DFT results

[r2SCAN+U] MnOF (space group P41212): effective density of states in the valence band at 300 K = 2e+20 cm^-3, spacing between the uppermost valence band and the next one of like spin = 0.00 eV, ΔE to VB top of opposite spin = 0.64 eV
[r2SCAN+rVV10] Ba2Ag2AsP (space group P-6m2): band gap pressure coefficient = 3.8 meV/GPa, calculated volume deformation potential of the band gap aV = -0.20 eV, calculated volume deformation potential of the minimum direct band gap = -3.73 eV, hydrostatic bulk modulus = 54.4 GPa